DFT results

Crystal; Space group; Method; Result
ordered Sr₀.₅Ca₀.₅PdP; P3̄m1, trigonal; r²SCAN; "mean Bader charge (Sr) 1.43 e; mean Bader charge (Ca) 1.46 e; mean Bader charge (Pd) -0.56 e; mean Bader charge (P) -0.88 e"
Ca₂ZnAl₂; Immm, orthorhombic; r²SCAN; "interband ε2 (3 eV) 7.7; interband ε2 (5 eV) 5.1"